Fe2Si4O11 (P-1) by r2SCAN+U → maximum on-site magnetic moment 3.66 Bohr magnetons, μ_0M 0.00 T, lowest energy among non-FM spin configurations, referenced to FM -206 meV per magnetic atom
Zr₄Ga₃Si₄ (Cmcm), (010) face by the study of adsorption in HSE06 (starting from r2SCAN's structures) → DFT-HSE06 adsorption energy of atomic hydrogen 0.06 eV
DyPaO₄ (I4₁/a) by r2SCAN → ρ 9.81 g/cm³, decomposition energy ΔE_d (compound minus competing phases) 12 meV per atom
Ba₃MgIr₂ (Cmcm) by r2SCAN+rVV10 → ρ 6.86 g/cm³, crystal binding energy relative to isolated atoms 4.03 eV/atom, DOS(E_F) 0.655 per eV per atom
GeSi₅N₈ (Pm) by r2SCAN → ΔE_f -1.08 eV/atom
Zn₃SiP₂Br₄ (P-4m2) by r2SCAN+rVV10 → ΔE_f -0.74 eV/atom
H₈Si₁₂C₄O₂₃F₂ (P1) by r2SCAN → hole self-trapping energy 0.37 eV, depth of the hole polaron level 2.87 eV
Cs₂Ba₄Sc₂₀Hf₂Ge₆N₁₇ (I4/mmm) by r2SCAN → ΔE_f -1.60 eV/atom
Y₆Pt₇Cu (R-3), (14-50) face by r2SCAN → surface energy per unit area 1.16 J m-2
Na2ScInS4 (R-3m) by r2SCAN+rVV10 → ρ 3.43 g/cm³, decomposition energy ΔE_d (compound minus competing phases) 1 meV per atom, crystal binding energy relative to isolated atoms 4.26 eV/atom
Ti6PdZn (F4132) by r2SCAN+rVV10 (remark: the magnetic order is undecided) → net magnetic moment μ 0.00 μ_B/atom
Ba₂Nb₂O₅N (P4/mmm) by r2SCAN → surface energy of the most stable facet and termination 0.65 J m-2, work function Φ for the most stable facet and termination 0.83 eV
Sn3Ge5O12 (R-3) by r2SCAN → bulk modulus 37 GPa
ZrMnGe (P6₃mc) by r2SCAN → shear elastic modulus 57 GPa, elastic modulus (E) 146 GPa
Sr7Nb6O21 (R-3), neutral O vacancy, O-rich by r2SCAN → formation energy 5.89 eV
Ni₂₆Rh₂Pd₆Pt₄₃Zn (P3) by r2SCAN → computed energy band gap 0.00 eV
Ni₄H₃ (I4/mmm), (112) face by r2SCAN → workfunction 5.20 eV
LiBaH₃ (Pm-3m) by r2SCAN → shear elastic modulus 41 GPa, elastic modulus (E) 91 GPa
Tl2HfO3 (Cmcm), (310) surface by r2SCAN+rVV10 → surface energy per unit area 0.37 J m-2
ZrTa₃C₃As₂ (P2/m) by r2SCAN → shear elastic modulus 40 GPa, elastic modulus (E) 102 GPa
NaBa₂La₅Zn₁₆Al₈ (P4/mmm) by r2SCAN+rVV10 → shear elastic modulus 31 GPa, elastic modulus (E) 74 GPa
LiSbF₆ (R-3) by HSE06 → computed minimum vertical gap between the valence and conduction bands 7.76 eV
Sr4Zn2TaSbO10F2 (Cm) by r2SCAN → ΔE_f -2.78 eV/atom
Pd₁₉Ga₂Te₃₀Br₆ (P-1) by r2SCAN+rVV10 → shear elastic modulus 16 GPa, elastic modulus (E) 43 GPa
LiCaAs (Pnma), (100) face by r2SCAN+rVV10 → surface energy per unit area 1.00 J m-2
Hf₂Te (C2/m) by r2SCAN+rVV10 → ΔE_f -0.50 eV/atom
CaYNi₄ (F-43m) by r2SCAN → net magnetic moment μ 0.05 μ_B/atom
Pb₃In₂Te₃I₂ (Cmcm) by r2SCAN → ρ 5.63 g/cm³, decomposition energy ΔE_d (compound minus competing phases) 142 meV per atom, crystal binding energy relative to isolated atoms 2.64 eV/atom
Na₈HgTe₄ (P4/mmm) by DD-RSH-CAM with spin-orbit coupling → computed lowest direct band-to-band transition energy minus band gap in DD-RSH-CAM 0.00 eV
MgZnBe2Te4 (Pc), carriers: holes by HSE06 → HSE06 hole effective mass along the lightest direction 0.39 m_e, largest eigenvalue of the HSE06 hole effective mass tensor 0.99 m_e, assured valence-band density of states effective mass at the HSE06 level 0.50 m_e, hole Fermi surface complexity factor (HSE06) 0.9, assured N_v*K* for holes (HSE06) 0.9, smallest HSE06 direct gap between the top two valence bands near the band edge 0.06 eV
Li₂Mg₅In₂O₉ (Cm) by r2SCAN+rVV10 → shear elastic modulus 108 GPa, elastic modulus (E) 264 GPa
delafossite CuGaO₂, (01-12) face by r2SCAN → VBM depth below vacuum 4.92 eV